Computed values

beryllium–manganese neutral-atom pair in isolation, collision: head-on, energy: CM frame, electronic state: lowest found by scalar-relativistic PBE0 (remark: not checked against measurements) → r_min(E = 1000 eV) 0.2877 Å, r_min(E = 3000 eV) 0.1709 Å
amorphous SiO2 with 4.1×10¹⁴ OH/cm², reaction O-H* + HfCp(NMe2)3 → O-Hf(C5H5)(NMe2)2* + HNMe2 (HfCp(NMe2)3 = (cyclopentadienyl)tris(dimethylamido)hafnium) at a full inhibitor layer of benzotriazole (bound by benzotriazole + OH* → C6H4N3* + H2O; 2.1 per nm²), less one molecule per cell,, surface cell area 1.45 nm², p = 10 Pa by transition-state theory on ωB97M-V//r2SCAN+rVV10 (remark: not checked against measurements; from a constrained structure, not a true saddle; one patch of a glass that a learned potential made; the reference layer relaxed to a lower form; the slab has a lower form; with estimated vibrations) → log10(r_net / s⁻¹) per site at 150 °C, competing reactions neglected 4.1, log10(r_net / s⁻¹) per site at 250 °C, competing reactions neglected 3.1, log10(r_net / s⁻¹) per site at 350 °C, competing reactions neglected 1.9
baddeleyite-type ZrO2 (P21/c) containing compensating V_O on 1.56% of the O sublattice and 6.25% Y (cation basis) that fills in turn neighboring cation planes whose normal is the polar phase's b axis, no external stress, supercell composition Zr30Y2O63 by DFT-r2SCAN (remark: not checked against measurements) → energy relative to the polar o-phase (Pca2_1) -43.2 meV per formula unit
wurtzite GaN [P63mc], O on N's site next to a vacancy of Ga, charge +1, spin 3/2, about Cs symmetry, nucleus: Ga with 4 N at 1.93 to 1.94 Å, 1.93 Å from the atom with the most spin, mean of 2 alike, the higher in isotropic coupling's size of 2 such by DFT-HSE06 (remark: a state with opposed spins is lower; the ground state is unsure; the isotropic part lacks core polarization) → A_iso(⁶⁹Ga) -35.5 MHz, axial hyperfine coupling constant b of ⁶⁹Ga (with A∥ = a + 2b) -0.36 MHz
first intermediate in the aqueous cleavage of the Si-Si bond of SiH(GeH3)2-SiH3 (a cluster model of SiGe) by F⁻, 3 further explicit waters, etchant at 1 mol/L, associative path; at this point: adduct by B3LYP-D4/C-PCM → Si–Si(leaving group) distance 2.340 Å, new Si–F bond length 1.920 Å, angle θ between the newly formed bond and the bond to the leaving group (LG) 92 degrees
bare Pt(111) surface, one impact of a neutral 6.8 eV Xe atom, incident axis tilted 45° from the surface normal, two top-layer Pt atoms 0.92 and 1.05 Å off axis, slab T = 0 K, at the time step of largest force on the projectile by r2SCAN+rVV10 on r2SCAN geometries (remark: not checked against measurements; one trajectory, not a mean) → potential energy referenced to the undisturbed surface and a distant projectile 2.98 eV
L12 YPd3, r2SCAN lattice parameters and atomic positions by r2SCAN+SOC + Boltzmann transport with a constant mean free path (remark: the same calculation in r2SCAN missed its lab check) → apparent Hall density at T = 295 K based on the magnitude of the average RH 4.35 ×10²² cm⁻³, 295 K Hall mobility per nm of MFP 0.865 cm2/V·s
a-Si3N4 surface bearing 4.3 NH2 groups and 4.3 NH groups per nm², reaction [CHO2]* + HfCl4 → Cl* + [CHO2]HfCl3 at a full inhibitor layer of HCOOH (bound by HCOOH + NH2* → CHO2* + NH3; 4.3 per nm²), less one molecule per cell,, 1.16 nm² surface unit cell by optB88-vdW//r2SCAN+rVV10 (remark: not checked against measurements; an unconfirmed saddle; its edge-sharing tetrahedra may be unusually reactive; one patch of a glass that a learned potential made; the slab has a lower form) → ETS − E(separated reactants) -0.24 eV, activation energy Ea referenced to the adsorbed state 1.26 eV
process e⁻ + SnCl3(OCH2CF3) → SnCl3 + OCH2CF3⁻ (dissociative attachment, gas phase) by r2SCAN-D4//ωB97X-D3(BJ) (remark: not checked against measurements) → thermochemical reaction threshold ΔE(0 K) 0.53 eV
gas-phase dissociation AsH2(SMe)⁻ → AsH(SMe)⁻ + H by ωB97M-V//ωB97X-D3(BJ) (remark: not checked against measurements) → dissociation energy D_0 1.56 eV
Y substituting for Al at the 180° domain wall on (11-20) in wurtzite AlN, (11-20) armchair IDB, defect in the 0 charge state, 107 Å² of wall per defect, wall constrained to stay flat while moving by PBEsol on r2SCAN+rVV10 geometries (remark: not checked against measurements) → Ea for the wall step through the defect, easier direction 1.677 eV, migration barrier for the domain-wall step through the defect, harder direction 1.677 eV, overall energy barrier for the domain wall to pass the defect, easier direction 1.965 eV, overall barrier to wall passage through the defect, higher-barrier direction 1.966 eV, ΔE‡ for motion of the undefected domain wall, same area of wall 1.873 eV
gaseous VO(OiPr), name: isopropoxooxovanadium by binary-encounter-Bethe (BEB) theory on Hartree-Fock orbitals with an ωB97M-V threshold (remark: not checked against measurements; its ionization threshold is unsure; Hartree-Fock's electronic state may differ from DFT's) → total electron-impact ionization cross section at 70 eV 14.3 Å², total electron-impact ionization cross section at 100 eV 14.3 Å², total electron-impact ionization cross section at 200 eV 11.9 Å², total electron-impact ionization cross section at 500 eV 7.26 Å², total electron-impact ionization cross section at 1000 eV 4.48 Å²
(305) symmetric tilt grain boundary with tilt axis [010] in C11b MoSi2 by DFT-PBEsol (remark: not checked against measurements; a lower structure may exist) → ideal work of separation 3.60 J/m²
O vacancy with 2 N in place of 2 O beside it near the interface of amorphous HfO2 on amorphous In2O3, depth in a-HfO2 = 2.0 Å, relative to interface 1 by HISS (remark: one site in one model; a lower structure may be missing; a nearby site is lower; a lower state of another sort isn't counted; includes a wider rearrangement of the stack; an unsure charge correction; not checked against measurements) → passivation reaction energy (exothermic negative), chemical potentials from N2 and O2 molecules, Fermi level at midgap of amorphous In2O3 7.41 eV
the reaction CH3C(C)CH* + O* → CH2C(C)CH* + OH* on Ru(10-15) by optB88-vdW//rev-vdW-DF2 (remark: not checked against measurements) → reaction energy with each species adsorbed separately 0.70 eV
an isolated pair of neutral Li and Mg atoms, lowest electronic state found, spin-unrestricted by scalar-relativistic r2SCAN → net number of unpaired electrons at 0.05 Å 3, net number of unpaired electrons at 0.07 Å 3, net number of unpaired electrons at 0.1 Å 3, net number of unpaired electrons at 0.125 Å 3, net number of unpaired electrons at 0.15 Å 3, net number of unpaired electrons at 0.2 Å 3
clean Rh(100) surface after uptake of 7.0 O atoms/nm², surface unit cell of 1.15 nm² by r2SCAN+rVV10 (remark: its electronic state is in doubt) → average Bader charge on added O atoms coordinated to 3 Rh -0.80 e, average O–Rh bond length of added O bonded to 3 Rh 2.009 Å
reaction FeI(CO)(g) + e⁻ → Fe(CO)⁺(g) + I(g) + 2e⁻ by PBE0-D3(BJ)//ωB97X-D3(BJ) (remark: not checked against measurements) → thermochemical reaction threshold ΔE(0 K) 10.39 eV
InGaZnO4 in a low-density amorphous state at 4.75 g/cm³, O atom (of a hydroxyl; neighbours Zn at 1.96 Å (which has 4 O), Zn at 2.02 Å (4 O), In at 2.52 Å (5 O); H at 0.963 Å; 0.96 Å from the defect) at interstitial H (charge +1; as a hydroxyl; nearest metals Zn at 2.6 Å, Zn at 2.6 Å and In at 3.1 Å), broadening of 1 eV, energy axis shifted so the ZnO peak matches experiment by r2SCAN with a full core hole (remark: not checked against measurements; a learned potential made the glass) → X-ray absorption cross section at the single peak of the oxygen K edge 1.99 Mb
Ce-doped tetragonal HfO2 (P42/nmc) with 6.25% of the cation sites substituted, lattice-matched to the polar phase's (001) plane under -3% biaxial strain, own minimum-energy orientation, cation disorder from a single Hf30Ce2O64 SQS by DFT-r2SCAN (remark: not checked against measurements) → shortest cell edge in the pseudocubic setting 4.906 Å, middle pseudocubic lattice parameter 5.110 Å, max(apc, bpc, cpc) 5.272 Å
anatase polymorph of TiO2, (001) film clamped to the lattice of SrVO3, space group I41/amd, the ideal anatase cell's axes a ≤ b, single domain at 0 K and fixed strain by r2SCAN+rVV10 with PBEsol's Born charges and ε∞ (remark: this method missed its lab check) → orientationally averaged static dielectric constant 61.6, static out-of-plane permittivity 27.2, εa(0) 78.8, total (electronic + ionic) dielectric constant along b 78.8, static permittivity parallel to the c axis 27.2
Rb [Im-3m] by PBEsol + Boltzmann transport with electron-phonon scattering → ρph(295 K) 13.8 uOhm cm, phonon-limited electron mean free path at 295 K, calculated as ρλ divided by the phonon-limited resistivity 18.0 nm
zinc-blende GaAs [F-43m], La on Ga's site, neutral, La relaxed off the site by DFT-PBEsol (remark: from a small supercell, whose images affect the defect strongly) → on-site force constant of La along the softest direction 3.3 eV/Å², on-site IFC of La (intermediate axis) 12.0 eV/Å², on-site force constant of La along the stiffest direction 12.0 eV/Å²
Nb(CH3)(a) → Nb(CH2)(a) + H(a) on the Si-terminated (10-12) face of NbSi2 by r2SCAN+rVV10//rev-vdW-DF2 (remark: the same calculation in rev-vdW-DF2 missed its lab check; the barrier may be too low, as DFT didn't follow the whole path) → Ea from the adsorbed reactant 1.24 eV